We ran ωB97X-D3(BJ) on gaseous SiCl3(SH)⁺ (doublet, cation of: trichloro(sulfanyl)silane) and found that its Hirshfeld charge on Si is 0.39 e, its per-atom Cl Hirshfeld charge is 0.03 e, its Hirshfeld charge on the SH ligand is 0.53 e, its integrated spin density on the Si atom (Hirshfeld partitioning) is 0.03, its minimum Hirshfeld atomic spin population ρ_s(Cl) is 0.00 and its most positive spin population of an individual chlorine atom from Hirshfeld analysis is 0.04.
We ran transition-state theory on ωB97M-V//r2SCAN+rVV10 on the reaction Ru(PhEt)(Et-chd·H)* + H2 → Ru(Et-chd·H)(H2)* + PhEt (with further changes of bonds) on amorphous Al2O3 with 7.2 OH per nm², carrying the product of O-H* + Ru(PhEt)(Et-chd) → O-Ru(PhEt)(Et-chd·H)* (1.11 nm² cell, gas at 10 Pa) (remark: not checked against measurements; a higher saddle may lie on the way; a lower path may exist; one patch of a glass that a learned potential made; other bonds change too; the slab has a lower form) and found that its log10(net TOF / s⁻¹) at 150 °C, without competing reactions is -1.0, its log10(net TOF / s⁻¹) at 250 °C, without competing reactions is 0.0, its log10(net TOF / s⁻¹) at 350 °C, without competing reactions is 0.6 and its log10(net TOF / s⁻¹) at 450 °C, without competing reactions is 1.1.
When H2SO4 attack on a TaO(OH)2-OTaO(OH)2 cluster representing Ta2O5 with Ta–O bond rupture in aqueous medium (3 more waters included explicitly, 1 mol dm⁻³ etchant with its components already associated, metal first takes up the new ligand) is calculated with ωB97M-V/SMD//B3LYP-D4 (remark: this method missed its lab check; the change with temperature is unreliable; the metal has fewer neighbors than in many solids, so may react far more easily than its film; the metal may hold too few waters; ωB97M-V's barriers on metals are below measured ones; forms with a further bridge, which can be much lower, were left out), the activation free energy at 80 °C (largest rise from the reactants or any earlier minimum) is 60.7 kJ mol⁻¹, the lg(k/s⁻¹) per bond from Eyring theory at 80 °C and c(preassociated etchant) = 1 mol/L is 3.9, the activation free energy at 160 °C (largest rise from the reactants or any earlier minimum) is 61.5 kJ mol⁻¹ and the lg(k/s⁻¹) per bond from Eyring theory at 160 °C and c(preassociated etchant) = 1 mol/L is 5.5.
We ran transition-state theory on HSE06-D3(BJ)//r2SCAN+rVV10 with a CCSD(T) cluster correction on the reaction Si2H5* + H* → SiH2* + SiH4(g) (elimination from an adsorbed fragment; the group's SiH3 leaves with the other site's H) at two neighbouring atoms of a step's edge (Si-Si2H5 and Si-H) on stepped silicon (001)-(2×1) surface, nonrebonded SB edge structure, all other surface sites capped by H (surface cell area 4.73 nm²) (remark: not checked against measurements) and found that its log₁₀ of the first-order rate constant for barrier crossing at 400 °C, in s⁻¹ is -7.9, its log₁₀ of the first-order rate constant for barrier crossing at 600 °C, in s⁻¹ is -3.0, its log₁₀ of the first-order rate constant for barrier crossing at 800 °C, in s⁻¹ is 0.0 and its log₁₀ of the first-order rate constant for barrier crossing at 1000 °C, in s⁻¹ is 2.1.
We ran r2SCAN+rVV10 on Al0.75Sc0.25N with 18.8% cation-site Hf doping compensated by 6.25% cation-site vacancies in the layered-hexagonal (h-BN-type) phase, layers held planar (zero pressure, one Al24Sc12Hf9N48 SQS) (remark: not checked against measurements) and found that its lattice constant a is 3.485 angstrom and its lattice constant c is 4.385 angstrom.
We ran HSE06 on r2SCAN+rVV10 geometries on an (100)-oriented 180° domain boundary in polar orthorhombic HfO2, space group Pca2_1 (tetragonal-like pattern retained with a half-cell shift of the polar layers, biaxial strain of -3% normal to the polar axis) (remark: not checked against measurements) and found that its areal energy density of the domain wall is 568.3 mJ/m².
When one Cs atom on a free-standing 1H-WS2 monolayer with an S tetravacancy, two adjacent sites vacant in both the top and bottom faces is calculated with rev-vdW-DF2 on r2SCAN+rVV10 geometries (remark: the same calculation in r2SCAN+rVV10 missed its lab check), the −ΔE_ads at the most stable site, relative to the free atom is 2.96 eV, the E_TS (through-sheet penetration, free atom = 0) is 4.18 eV, the most favourable site energy, adatom on the perfect sheet taken as zero is -1.57 eV and the E_TS for penetration vs. adatom on the pristine sheet is 5.56 eV.
When the gas-phase dissociation WF5(OSiMe3) → WF4(OSiMe3) + F is calculated with PBE0-D3(BJ)//ωB97X-D3(BJ) (remark: not checked against measurements), the bond dissociation energy (BDE) at 0 K is 4.96 eV.
When gaseous BH2(iPr) (name: isopropylborane) is calculated with ωB97X-D3(BJ), the Hirshfeld charge on B is 0.17 e, the Hirshfeld charge of each terminal hydrogen attached directly to the central boron is -0.07 e and the net Hirshfeld charge on the isopropyl fragment is -0.03 e.
When an O vacancy near the interface of Si4O5N2 on Si(001) (0.3 Å into the amorphous Si4O5N2 from interface 1, total charge 0, reaction: Si-Si + H2 → Si-H + H-Si) is calculated with DFT-HSE06 (remark: one path at one site in one model; not checked against measurements), the activation barrier in the forward direction is 1.44 eV, the reverse reaction barrier is 2.29 eV and the energy difference between final and initial states, E_f − E_i is -0.86 eV.
We ran ωB97M-V//ωB97X-D3(BJ) on the gas-phase dissociation CHF2CH2⁻ (in loosely held pieces) → C2H3F + F⁻ (parent molecule: 2,2-difluoroethyl radical) (remark: not checked against measurements) and found that its reaction energy for dissociation at 0 K is 0.83 eV.
When the gas-phase reaction Zr(OMe)3(OEt) → Zr(OMe)2(OEt) + OMe is calculated with a collision-limit estimate on ωB97M-V//PBE0-D3(BJ) (remark: not checked against measurements), the log10(k∞,max/s⁻¹) at 200 °C is -31.6, the log10(k∞,max/s⁻¹) at 300 °C is -22.5 and the log10(k∞,max/s⁻¹) at 400 °C is -16.1.